compound  symmetry  theory  electronic DOS in a window of about ±0.4 eV centered on the Fermi energy [states/eV per atom]
WHf3Se5Te3  #156  HSE06  0.203